LuInScAlO6 in No. 146 by DFT (PBEsol) -> elastic Debye temperature θ_D 499.6 K
Cd2SeS in No. 115 by DFT (PBEsol) -> elastic Debye temperature θ_D 198.3 K
MgZnGa4O8 in F-43m by DFT (PBE) -> elastic Debye temperature θ_D 562.3 K, direction-averaged hole mass m_h (harmonic mean) 2.765 m0
Ba2SrCaTi4O12 in I4/mmm by rigid-ion Morse (force field) -> elastic Debye temperature θ_D 592.2 K
WGeSi in No. 63 by DFT (PBE) -> elastic Debye temperature θ_D 516.1 K
Na2H6SeSO10 in No. 1 by DFT (r2SCAN) -> elastic Debye temperature θ_D 344.9 K
HfPdBi in No. 107 by DFT (PBE) -> elastic Debye temperature θ_D 170.0 K
HfZrN2 in No. 123 by PET-OMAD-S (machine-learned potential) -> elastic Debye temperature θ_D 540.0 K
Th3Sc in No. 221 by DFT (PBEsol) -> elastic Debye temperature θ_D 191.6 K
Ca4Zr4S7O5 in No. 1 by SevenNet-l3i5 (machine-learned potential) -> elastic Debye temperature θ_D 338.7 K
In2PSb in No. 31 by DFT (PBE) (remark: doubtful) -> elastic Debye temperature θ_D 229.6 K
Mg3ZnO4 in Pm-3m by PET-OMat-S (machine-learned potential) -> elastic Debye temperature θ_D 752.9 K
NaLiTaNbO6 in R3 by SevenNet-0 (machine-learned potential) -> elastic Debye temperature θ_D 434.5 K
Li2Ag in No. 160 by DFT (PBE) -> elastic Debye temperature θ_D 205.3 K
NbWO4 in No. 65 by DFT (PBE) -> elastic Debye temperature θ_D 567.5 K
HfSc3Ga2Al2 in No. 12 by MACE-MPA-0 (machine-learned potential) -> elastic Debye temperature θ_D 383.1 K
Na2K2HCl3 in No. 139 by DFT (PBEsol) -> elastic Debye temperature θ_D 282.3 K
CdYO2Br in P21/m by MACE-MPA-0 (machine-learned potential) -> elastic Debye temperature θ_D 220.1 K
SnGeSi4O12 in No. 5 by rigid-ion Morse (force field) -> elastic Debye temperature θ_D 353.9 K
Sn3Si in No. 115 by DFT (PBE) -> elastic Debye temperature θ_D 238.3 K
zinc-blende SiGe by DFT (PBE) -> elastic Debye temperature θ_D 453.7 K
K2BiSbO6 in No. 146 by DFT (LDA) -> elastic Debye temperature θ_D 322.8 K
Ca2SeS in No. 123 by DFT (r2SCAN) -> elastic Debye temperature θ_D 387.7 K
lanthanum lutetium oxide in No. 74 by SevenNet-0 (machine-learned potential) -> elastic Debye temperature θ_D 375.2 K